Simulation summary

When Co$_4$Fe$_3$Mn (space group P4/mmm, tetragonal) is calculated with DFT-r2SCAN, the ε$_2$^inter(0.5 eV) is 15, the ε$_2$^inter(0.75 eV) is 12, the ε$_2$^inter(1 eV) is 15, the ε$_2$^inter(1.25 eV) is 25, the ε$_2$^inter(1.5 eV) is 30 and the ε$_2$^inter(2 eV) is 23.

We ran r²SCAN+rVV10 on Pt2Bi3Sb (space group P21) and found that its DOS(E$_F$) is 0.23 per eV per atom.

We ran r²SCAN+rVV10 on C$_5$H$_{11}$NO (space group P2$_1$/c, monoclinic) and found that its splitting of the top two valence bands is 0.00 eV.

When TaNb5Ru6 (space group Immm) is calculated with DFT-r2SCAN, the unscreened Drude ħω_p is 3.89 eV, the lowest bare plasma energy over all polarisations is 3.48 eV, the lowest plasmon frequency is 10.72 eV, the solar absorptance α$_s$ (opaque) is 39 %, the visible light transmittance of a 10 nm film is 11 % and the hyperbolic bandwidth is 0.00 eV.

We ran r²SCAN+rVV10 on K5Cl4F (space group I4/mmm) and found that its K–F nearest-neighbor distance is 2.72 Å and its K–Cl nearest-neighbor distance is 2.95 Å.

When CuPd$_2$ (space group P6$_3$/mmc, hexagonal) is calculated with DFT-r2SCAN, the principal EFG component V$_{zz}$ at the Cu site is 0.70 ×10²¹ V/m², the EFG asymmetry parameter η at the Cu site is 0.00, the magnitude of the Cu quadrupole coupling constant is 3.73 MHz and the highest nuclear quadrupole resonance frequency of copper is 1.86 MHz.

We ran r²SCAN+U on MnO$_4$Pt (space group P2$_1$/c, monoclinic) and found that its elastic constant C$_{11}$ is 329 GPa, its elastic constant C$_{12}$ is 195 GPa, its elastic constant C$_{13}$ is 146 GPa, its elastic constant C$_{22}$ is 345 GPa, its elastic constant C$_{23}$ is 189 GPa and its elastic constant C$_{33}$ is 401 GPa.

When Ba$_2$Cu$_2$NpSe$_5$ (space group C2/m, monoclinic) is calculated with r²SCAN+rVV10 shifted to the HSE06 gap, the n$_∞$ is 2.76, the optical permittivity ε$_{opt}$ is 7.61, the refractive index at 589 nm is 2.70, the double refraction at long wavelengths is 0.313, the optical birefringence at 589 nm is 0.234 and the E$_{onset}$ (direct absorption, α = 1/μm) is 1.43 eV.